{"compound": "gas-phase ion-pair formation e⁻ + MoCl4(PMe3) → MoCl4⁻ + PMe3⁺ + e⁻", "method": "r2SCAN-D4//ωB97X-D3(BJ)", "remark": "not checked against measurements", "thermochemical threshold energy at 0 K [eV]": 6.40}
{"compound": "a Si dangling bond (backed by two N and one O) with added Cl near the interface of SiO2 on Si3N4", "system": "0.7 Å into the amorphous Si3N4 from interface 2", "method": "HISS", "remark": "one site in one model; its depth differs with its charge; the site was built around H, so may be tight; a lower structure may be missing; not checked against measurements", "binding energy (positive if bound) relative to a free Cl atom (Fermi level at the VBM of amorphous Si3N4) [eV]": 1.73}
{"compound": "reaction star-C4* → CCC* + C* on Si-terminated IrSi(011) (axes b < a < c)", "system": "star-C4: three bare carbon atoms around a fourth", "method": "optB88-vdW//rev-vdW-DF2", "remark": "not checked against measurements", "reaction energy (each species adsorbed separately) [eV]": 0.38}
{"compound": "nickel monoaluminide", "space_group": "#221", "system": "freestanding 1.07-nm-thick (111)-oriented thin film, 13-atomic-layer slab, Al termination on both surfaces, 300 K, current ∥ [10-1], atomic-sphere projection", "method": "DFT-r2SCAN", "share of the ballistic conductance (layer 1 from the top, Al) [%]": 1.9, "share of the ballistic conductance (layer 2 from the top, Ni) [%]": 12.3, "share of the ballistic conductance (layer 3 from the top, Al) [%]": 1.7, "share of the ballistic conductance (layer 4 from the top, Ni) [%]": 15.9, "share of the ballistic conductance (layer 5 from the top, Al) [%]": 1.3, "share of the ballistic conductance (layer 6 from the top, Ni) [%]": 16.1}
{"compound": "gaseous SnMe2Ph", "system": "name: dimethyl(phenyl)tin", "method": "ωB97M-V//ωB97X-D3(BJ)", "remark": "not checked against measurements", "adiabatic electron affinity [eV]": 1.82}
{"compound": "the aqueous equilibrium CH2O2 ⇌ CHO2⁻ + H⁺", "system": "ligand, in any protonation state: formate", "method": "ωB97M-V/SMD//B3LYP-D4 with no outer waters and a literature proton hydration energy", "remark": "this method missed its lab check; the method's mean absolute error on like measurements is 3.0 log units", "pKa at 25 °C": 4.5, "standard Gibbs energy of reaction at 25 °C [kJ/mol]": 25.6}
{"compound": "elemental tantalum", "space_group": "#229", "system": "[1-11] step on the (110) surface, unreconstructed, monatomic step, from vicinal (6 5 -1), terrace width 14.7 Å", "method": "DFT-PBEsol", "lowering of the step energy by relaxation (per period) [meV]": 135, "number of missing neighbours per period (within 3.41 Å, beyond the terraces')": 2, "step period [Å]": 2.84, "step height [Å]": 2.32}
{"compound": "CH3CO adsorbed on Al/Rh-terminated RhAl(110)", "method": "rev-vdW-DF2", "shortest bond from adsorbate C to surface Rh [Å]": 2.00, "shortest bond from adsorbate C to surface Al [Å]": 2.53, "shortest bond from adsorbate O to surface Al [Å]": 1.92, "C-H bond length within the adsorbate [Å]": 1.10, "C-C bond length within the adsorbate [Å]": 1.50, "C-O bond length within the adsorbate [Å]": 1.28}
{"compound": "monoclinic HfO2 (P21/c) missing 3.12% of its O atoms, with the resulting vacancies uncompensated", "system": "pseudomorphic to the polar phase's (111) plane biaxially strained by 0%, adopting its own minimum-energy orientation, Hf32O62 cell", "method": "DFT-r2SCAN", "remark": "not checked against measurements; the monoclinic phase is strongly distorted", "shortest edge of the pseudocubic cell [Å]": 5.060, "middle edge of the pseudocubic cell [Å]": 5.174, "longest edge of the pseudocubic cell [Å]": 5.387}
{"compound": "HfO2", "space_group": "Pca21", "system": "vacancy of Hf, charge -3, spin 1/2, about C1 symmetry, nucleus: O with 2 Hf at 2.11 to 2.12 Å and 1 O at 2.20 Å, with the most spin", "method": "DD-PBE0 on HSE06 geometries", "remark": "this charge is never the stable one; the electron may be partly the host's own", "isotropic ¹⁷O hyperfine coupling a [MHz]": -43.0, "axial ¹⁷O hyperfine coupling b (A∥ = a + 2b) [MHz]": -121, "quadrupole coupling eQVzz/h of ¹⁷O [MHz]": -13.2, "net spin on the atom (in its Voronoi cell) [electrons]": 0.794}
{"compound": "surface reaction AlH3(ads) + CuCl(ads) → AlH3Cl(ads) + Cu(ads) on Al-terminated θ-CuAl2(001)", "method": "harmonic transition-state theory on rev-vdW-DF2", "remark": "this method missed its lab check on barriers; the saddle is only one stage's, and another may be higher; DFT didn't follow the whole path", "log10 of the forward rate constant in s⁻¹ (200 °C, per site at unit coverages)": 9.0, "log10 of the forward rate constant in s⁻¹ (300 °C, per site at unit coverages)": 9.8, "log10 of the forward rate constant in s⁻¹ (400 °C, per site at unit coverages)": 10.3}
{"compound": "Si-doped monoclinic (P21/c) ZrO2 with 6.25% of the cation sites substituted, the dopants filling adjacent cation planes in turn, normal to the polar phase's c axis", "system": "variable-cell relaxation to zero stress, Zr30Si2O64 supercell", "method": "DFT-HSE06", "remark": "not checked against measurements", "shortest edge of the pseudocubic cell [Å]": 5.131, "middle edge of the pseudocubic cell [Å]": 5.148, "longest edge of the pseudocubic cell [Å]": 5.371}
{"compound": "a-InGaZnO (In:Ga:Zn = 2:1:1)", "system": "O atom (neighbours Zn at 1.93 Å (which has 4 O), Zn at 1.95 Å (4 O), In at 2.14 Å (6 O), Ga at 2.16 Å (5 O); 3.12 Å from the defect) at an O vacancy (charge 0; the missing O was bonded to 1 Ga and 2 Zn; nearest metals Ga at 1.6 Å, Zn at 1.6 Å, Zn at 2.8 Å, Zn at 3.0 Å and Zn at 3.3 Å)", "method": "r2SCAN ΔSCF", "remark": "not checked against measurements; a learned potential made the glass", "core-level O 1s binding-energy shift (relative to its element's mean in the defect-free film) [eV]": -0.12}
{"compound": "isolated neutral Fe–Se atom pair", "system": "lowest electronic state found, head-on collision, vs. center-of-mass energy", "method": "scalar-relativistic CCSD(T)", "remark": "not checked against measurements; less sure, as one determinant describes the pair poorly", "distance of closest approach (at 100 eV) [Å]": 1.006}
{"compound": "gaseous MoCp(NH2)", "system": "name: amido(cyclopentadienyl)molybdenum", "method": "r2SCAN-D4//ωB97X-D3(BJ)", "remark": "not checked against measurements", "vertical ionization energy [eV]": 6.07, "adiabatic ionization energy [eV]": 5.91, "vertical electron affinity [eV]": 0.24, "adiabatic electron affinity [eV]": 0.34, "anion vertical detachment energy [eV]": 0.34}
{"compound": "wurtzite AlN with Ca on 8.33% of the cation sites and Hf on 8.33% of the cation sites", "system": "(0001) film at +2% biaxial strain, one quasi-random Al40Ca4Hf4N48 cell", "method": "r2SCAN+rVV10", "mean Born effective charge of N (perpendicular to c) [e]": -2.62, "mean Born effective charge of N (along c) [e]": -2.83}
{"compound": "gas-phase ion-pair formation e⁻ + nHexNH2 → CH3CH2CH2CH2CH2CHNH2⁺ + H⁻ + e⁻", "system": "parent molecule: hexylamine", "method": "PBE0-D3(BJ)//ωB97X-D3(BJ)", "remark": "not checked against measurements", "thermochemical threshold energy at 0 K [eV]": 8.64}
{"compound": "LuCd2", "space_group": "P6/mmm", "system": "r2SCAN structure", "method": "DFT-HSE06", "remark": "the lattice has imaginary phonons at 295 K in one or more functionals", "mean Fermi velocity [×10⁵ m/s]": 8.97}
{"compound": "Ca3Ir4Si4", "space_group": "#217", "system": "r2SCAN lattice parameters and atomic positions", "method": "LAK", "ballistic conductance per area (across the (001) plane) [×10¹⁵ S/m²]": 0.219, "ballistic conductance per area (across the (110) plane) [×10¹⁵ S/m²]": 0.225, "ballistic conductance per area (across the (111) plane) [×10¹⁵ S/m²]": 0.231}
{"compound": "cassiterite (tin(IV) oxide)", "system": "substitutional gold impurity at the tin site, q = +1, n_def = 1 × 10²⁰ cm⁻³, no scattering by free carriers", "method": "HSE06 (partly with r2SCAN force constants) + T-matrix and Boltzmann transport", "remark": "the same calculation in r2SCAN missed its lab check on dopants that give free carriers; the defect's scattering is probably a little low", "mean phonon-defect scattering rate from the force-constant change alone (1.5 THz) [ns⁻¹]": 0.42, "mean phonon-defect scattering rate from the force-constant change alone (2 THz) [ns⁻¹]": 1.5, "mean phonon-defect scattering rate from the force-constant change alone (3 THz) [ns⁻¹]": 14, "mean phonon-defect scattering rate from the force-constant change alone (4 THz) [ns⁻¹]": 42, "mean phonon-defect scattering rate from the force-constant change alone (6 THz) [ns⁻¹]": 47, "mean phonon-defect scattering rate from the force-constant change alone (8 THz) [ns⁻¹]": 71}
{"compound": "c-boron nitride", "system": "interstitial iron, q = +2, n_def = 1 × 10²⁰ cm⁻³, no scattering by free carriers", "method": "HSE06 (partly with r2SCAN force constants) + T-matrix and Boltzmann transport", "remark": "the same calculation in r2SCAN missed its lab check on dopants that give free carriers; the defect's scattering is probably a little low; from a small supercell, whose images affect the defect strongly; rough, as a distortion around the defect is nearly unstable", "lattice thermal conductivity at 200 K [W/(m K)]": 226, "lattice thermal conductivity at 400 K [W/(m K)]": 206, "lattice thermal conductivity at 600 K [W/(m K)]": 197}
{"compound": "RuAl (CsCl-type) Σ9[1-10](221) STGB with S on Al sites", "system": "1.25 solute atoms/nm²", "method": "r2SCAN + Landauer transport", "remark": "this method missed its lab check on pure metals' clean boundaries; may not be converged", "specific resistance added to the clean boundary's [fΩ m²]": 0.048, "specific resistance [fΩ m²]": 0.898, "mean electron reflection probability [%]": 55.3, "Landauer conductance per area [×10¹⁵ S/m²]": 0.6161}
{"compound": "dried amorphous SiO2 substrate with exposed, strained silicon sites and 1.4 × 10¹⁴ free OH groups per cm²", "system": "surface Si atom (bonded to 4 O, and to O of the adsorbate; 1.5 Å below the adsorbate-free surface's top heavy atom) beside intact adsorbed SiMe3(OMe), adsorbed at a surface density of 0.69 × 10¹⁴ per cm²", "method": "HSE06 ΔSCF on r2SCAN+rVV10 geometries", "remark": "its lab check passed, but had no case like this; one small patch, and a learned potential made the glass; the surface is metastable, as it has a lower form", "core-level Si 2p3/2 binding energy (from the vacuum level of the adsorbate-free surface, calibrated to one measured line) [eV]": 109.51, "core-level Si 2p3/2 binding-energy shift (relative to the substrate's own line) [eV]": 0.66}
{"compound": "Mg-doped ZnO in the planar-constrained layered hexagonal phase (50% cation substitution, dopants sequentially filling neighboring (0001) planes)", "system": "variable-cell relaxation to zero stress, Zn24Mg24O48 supercell", "method": "HSE06 on r2SCAN+rVV10 geometries", "remark": "not checked against measurements", "energy relative to the wurtzite phase [meV per formula unit]": 27.1}
{"compound": "the CsCl-type RuAl(110) / about 10 Å of melt-quenched W2C / CsCl-type RuAl(110) junction", "system": "the lowest in energy of 3 small samples, listed from the bottom up, close-packed rows parallel", "method": "DFT-PBEsol", "remark": "the same calculation in r2SCAN missed its lab check; a learned potential made the glass", "rigid work of separation (at the weakest rigid cut) [J/m²]": 4.71, "relaxed work of separation (at the weakest rigid cut) [J/m²]": 4.53, "rigid work of separation (between the lower RuAl and the W2C) [J/m²]": 5.79, "rigid work of separation (between the W2C and the upper RuAl) [J/m²]": 5.60}
{"compound": "(0001) face of beta-Si3N4 carrying 6.0 NH2 sites and 6.0 NH sites per nm²", "system": "band of the antisymmetric deformation of CH3 bonded to C (mixed with the umbrella of CH3 bonded to O; antisymmetric deformation of CH3 bonded to O; 5 modes per cell) at the reacting site after the step N-H* + Hf(MeCp)2Me(OMe) → N-Hf(MeCp)2(OMe)* + CH4, lateral cell size 1.5 nm²", "method": "DFT-PBEsol", "remark": "such values missed their lab check in r2SCAN+rVV10; the product may have lower forms", "harmonic wavenumber (intensity-weighted mean) [cm-1]": 1407}
{"compound": "amorphous InGaZnO4 of low density (5.53 g/cm³)", "system": "Ga atom (bonded to 4 O; 3.86 Å from the defect) at an O vacancy (charge 0; the missing O was bonded to 1 In, 1 Ga and 1 Zn; nearest metals Zn at 2.2 Å, In at 2.2 Å, Ga at 2.6 Å, Zn at 3.2 Å and Zn at 3.3 Å)", "method": "DFT-r2SCAN", "remark": "not checked against measurements; a learned potential made the glass; it may ionize in a larger cell; with the core hole its sign may differ", "initial-state Ga 1s binding-energy shift (relative to its element's mean in the defect-free film) [eV]": 0.61, "initial-state Ga 1s binding-energy shift (relative to the same atom without the defect) [eV]": 0.47}
{"compound": "electron-induced dipolar dissociation of gaseous HOCl into H⁻ and ClO⁺", "method": "r2SCAN-D4//ωB97X-D3(BJ)", "remark": "not checked against measurements", "thermochemical threshold energy at 0 K [eV]": 13.75}
{"compound": "fluorite-type platinum dialuminide", "system": "(110) single crystal, in-plane transport perpendicular to [1-10], fully diffuse surface scattering (p = 0)", "method": "r2SCAN + a Boltzmann size-effect model", "remark": "not checked against measurements; its bulk resistivity comes from a calculation that missed its lab check", "square-wire resistivity at 295 K (5 nm wide) [μΩ cm]": 23.5, "square-wire resistivity at 295 K (10 nm wide) [μΩ cm]": 15.4, "square-wire resistivity at 295 K (20 nm wide) [μΩ cm]": 11.1}
{"compound": "Σ43 (335)[1-10] symmetric tilt grain boundary in diamond-cubic Ge", "method": "DFT-HSE06", "remark": "from thin grains and few k-points, so it can be tenths of an eV off; may depend on the cell's size", "calculated band gap [eV]": 0.77, "highest occupied level relative to the bulk valence band maximum [eV]": -0.21, "lowest empty level relative to the bulk conduction band minimum [eV]": -0.15}
{"compound": "Al2SiO5 glass", "system": "reaction Si-O + H2O → Si-OH + H-O of one molecule with one Si-O bond, at one 1.66 Å bond picked as typical, with the attacked Si bonded to 4 O, and the leaving O to 1 Si and 2 Al at angles of 106° and 116° to the bond, before the molecule comes", "method": "r2SCAN+rVV10", "remark": "a learned potential made the glass", "Bader charge of the attacked Si [e]": 3.22, "Bader charge of the leaving O [e]": -1.66}
{"compound": "Cl-covered Si(100)-p(2×1) with all dimers doubly occupied (one Cl per dimer Si)", "system": "Al atom (bonded to 3 Cl, and to Cl of the surface) of intact adsorbed AlCl3, adsorbed at a surface density of 0.85 × 10¹⁴ per cm²", "method": "HSE06 ΔSCF on r2SCAN+rVV10 geometries", "remark": "not checked against measurements", "core-level Al 2p3/2 binding-energy shift (relative to Al bonded to 3 Cl in gaseous AlCl3) [eV]": -2.24}